{"compound": "bilayer of WSSe (S-W-Se from the bottom) over WSSe (Se-W-S from the bottom) along the sliding path from AbA BcB to AbA CaC", "system": "biaxial strain ε = -2%, site order: bottom to top, uppercase = anion", "method": "LDA", "remark": "not checked against measurements", "2D elastic stiffness constant C11 of the monolayer [N/m]": 170.2, "2D elastic stiffness constant C12 of the monolayer [N/m]": 30.9}